[vdW-DF-cx] hexagonal InTe [P63/mmc, hexagonal]: lowest optical phonon at the zone centre (negative if imaginary) = 20.80 cm⁻¹
[PBE+D3(BJ)] HgO [P3221], +1.5% biaxial strain in the (0001) plane, other dimensions held: lowest optical phonon at the zone centre (negative if imaginary) = 34.82 cm⁻¹
[DFT (PBEsol)] tetragonal HfO2 [P42/nmc, tetragonal], +1.6% uniaxial strain along [100]: lowest optical phonon at the zone centre (negative if imaginary) = -46.73 cm⁻¹, mean electronic relative permittivity = 5.182, long-wavelength refractive index (mean over directions) = 2.276 [experiment: unstrained HfO2 (phase not stated): electronic permittivity = 4 (from refractive index squared), refractive index = 1.95 (infrared)]
[DFT (PBE)] tetragonal CuO [P42/mmc, tetragonal], -1.5% biaxial strain in the (001) plane: lowest optical phonon at the zone centre (negative if imaginary) = 172.6 cm⁻¹
[MEAM (force field)] fct FePt, +1% biaxial strain in the (001) plane: lowest optical phonon at the zone centre (negative if imaginary) = 177.7 cm⁻¹
[PBE+D3(BJ)] hexagonal InGaSeTe [P-6m2, hexagonal], at 1 GPa: lowest optical phonon at the zone centre (negative if imaginary) = 22.37 cm⁻¹
[PET-OMat-S (machine-learned potential)] rhombohedral CdCo2SnO6 [R3, rhombohedral]: lowest optical phonon at the zone centre (negative if imaginary) = 102.6 cm⁻¹
[DFT (PBE)] GdN [Fm-3m], -1% biaxial strain in the (110) plane: lowest optical phonon at the zone centre (negative if imaginary) = 119.4 cm⁻¹
[PET-OMat-S (machine-learned potential)] tetragonal TaRu2Al [P4/mmm, tetragonal], +3.6% shear strain between [100] and [001]: lowest optical phonon at the zone centre (negative if imaginary) = 125.7 cm⁻¹
[PET-OMat-S (machine-learned potential)] cubic MgGa3 [Pm-3m, cubic]: lowest optical phonon at the zone centre (negative if imaginary) = 92.44 cm⁻¹
[PBE+D3(BJ)] hexagonal WS2 [P63/mmc, hexagonal]: lowest optical phonon at the zone centre (negative if imaginary) = 30.18 cm⁻¹, mean electronic relative permittivity = 11.61 [experiment: WS2 (3R, R3m): electronic permittivity = 6.8 (along c, 77 K, derived from reflectance at 0.83 um, liquid-nitrogen temperature)]
[PET-MAD-S 1.6 (machine-learned potential)] orthorhombic ordered Si1.5Ge0.5C [Cmc21, orthorhombic]: lowest optical phonon at the zone centre (negative if imaginary) = 123.0 cm⁻¹
[DFT (PBE)] tetragonal rutile SnO2, +2% biaxial strain in the (001) plane: lowest optical phonon at the zone centre (negative if imaginary) = 125.6 cm⁻¹
[MACE-MPA-0 (machine-learned potential)] trigonal Co5Pd3SiGe3 [P3m1, trigonal]: lowest optical phonon at the zone centre (negative if imaginary) = 49.18 cm⁻¹
[PET-MAD-S 1.6 (machine-learned potential)] cubic ordered NaBr0.75Cl0.25 [Pm-3m, cubic]: lowest optical phonon at the zone centre (negative if imaginary) = 56.60 cm⁻¹
[MACE-MPA-0 (machine-learned potential)] rhombohedral double perovskite Ba2BiSbO6, -0.8% biaxial strain in the (10-10) plane: lowest optical phonon at the zone centre (negative if imaginary) = 43.93 cm⁻¹
[DFT (PBEsol)] tetragonal Sr2ZrTiO6 [I4/m, tetragonal], -1% uniaxial strain along [001]: lowest optical phonon at the zone centre (negative if imaginary) = -61.97 cm⁻¹, mean electronic relative permittivity = 5.362, long-wavelength refractive index (mean over directions) = 2.316, birefringence (extraordinary less ordinary index) = 0.028
[DFT (PBE)] tetragonal RbNaHI [P4mm, tetragonal]: lowest optical phonon at the zone centre (negative if imaginary) = 34.20 cm⁻¹, mean electronic relative permittivity = 2.779, long-wavelength refractive index (mean over directions) = 1.667, birefringence (extraordinary less ordinary index) = -0.052
[WC] B2 TiZn [Pm-3m], +1.6% biaxial strain in the (001) plane, other dimensions held: lowest optical phonon at the zone centre (negative if imaginary) = 233.7 cm⁻¹
[PET-MAD-S 1.6 (machine-learned potential)] tetragonal PdNiSi2 [P4mm, tetragonal], at 4.5 GPa: lowest optical phonon at the zone centre (negative if imaginary) = 148.7 cm⁻¹
[DFT-LDA] zinc-blende SiGe [F-43m], +1.5% biaxial strain in the (001) plane: lowest optical phonon at the zone centre (negative if imaginary) = 405.8 cm⁻¹
[DFT (PBE)] tetragonal ScTaO4 [P-4m2, tetragonal]: lowest optical phonon at the zone centre (negative if imaginary) = -123.7 cm⁻¹
[PET-MAD-S 1.6 (machine-learned potential)] tetragonal CaMgH4 [P4/mmm, tetragonal]: lowest optical phonon at the zone centre (negative if imaginary) = 163.9 cm⁻¹
[MACE-MPA-0 (machine-learned potential)] rhombohedral perovskite LaAlO3, +2.25% uniaxial strain along [11-20], other dimensions held: lowest optical phonon at the zone centre (negative if imaginary) = 33.98 cm⁻¹
[DFT (PBEsol)] YAlAs2 [P4/mmm]: lowest optical phonon at the zone centre (negative if imaginary) = -69.04 cm⁻¹
[MACE-MPA-0 (machine-learned potential)] tetragonal Pb2TiRuO6 [P4/mmm, tetragonal]: lowest optical phonon at the zone centre (negative if imaginary) = -100.7 cm⁻¹
[DFT (PBEsol)] CdZnTe2 [P-4m2], -1.5% uniaxial strain along [100], other dimensions held: lowest optical phonon at the zone centre (negative if imaginary) = 39.81 cm⁻¹
[DFT (PBEsol)] tetragonal HfNbCN [P4/mmm, tetragonal]: lowest optical phonon at the zone centre (negative if imaginary) = 181.3 cm⁻¹
[PET-OMat-S (machine-learned potential)] trigonal TaMnAl10 [P312, trigonal]: lowest optical phonon at the zone centre (negative if imaginary) = 123.2 cm⁻¹
[DFT (PBEsol)] Pb2ZrTiO6 [Pmm2]: lowest optical phonon at the zone centre (negative if imaginary) = 16.12 cm⁻¹
[DFT (PBEsol)] monoclinic ordered Ta0.5Nb0.5Sb [Pc, monoclinic]: lowest optical phonon at the zone centre (negative if imaginary) = 71.48 cm⁻¹
[DFT (PBE)] rhombohedral KNbO3 [R3m, rhombohedral], -2.4% uniaxial strain along [11-20]: lowest optical phonon at the zone centre (negative if imaginary) = 141.9 cm⁻¹